PBEsol ΔSCF on r2SCAN+rVV10 geometries gives a C atom (in C8H21HfO4; bonded to 3 H and C; C-C 1.52 Å; one of 2 alike) of reacted Hf(OEt)4 (turned into C8H21HfO4 (with H from the slab, on O)) on α-cristobalite SiO2(101) with 4.9 single silanols per nm² (coverage 0.61 per nm²) (remark: its lab check passed, but had no case like this; other products may be lower) a C 1s binding energy (referenced to the vacuum level of the adsorbate-free surface, calibrated to one measured line) of 289.73 eV.